compound & symmetry & case & functional & wire-grid extinction ratio at 248 nm [dB] & wire-grid transmittance at 248 nm [%] \\
\hline
orthorhombic Ba3 Li1 O9 Ru2 & No. 63 & - & Meep, on r2SCAN with the gap of HSE06 & 8.5 & 69 \\
tetragonal Al11 Co13 & No. 123 & - & Meep, on r2SCAN & 46.3 & 42 \\
orthorhombic Bi4 O11 Pb1 Ta2 Te1 & No. 46 & - & Meep, on r2SCAN with the gap of HSE06 & 43.8 & 42 \\
tetragonal Ag1 Bi1 O1 S1 & No. 129 & - & Meep, on r2SCAN+rVV10 with the gap of HSE06 & 44.8 & 35 \\
monoclinic Ba5 Nb5 O14 & No. 10 & - & Meep, on r2SCAN & 16.2 & 58 \\
orthorhombic N4 Nb1 O1 Ta1 Zr1 & No. 36 & gap: HSE06, wavelength: 248, period: 100, width: 30, height: 150 & Meep, on r2SCAN with the gap of HSE06 & 46.4 & 38 \\
hexagonal Ba1 Ca2 N1 P1 & No. 194 & gap: G0W0, wavelength: 248, period: 100, width: 30, height: 150 & Meep, on r2SCAN with the gap of G0W0@r2SCAN & 38.9 & 42 \\
trigonal C6 Hf1 N3 Sc6 Ta2 & No. 162 & - & Meep, on r2SCAN & 54.3 & 41 \\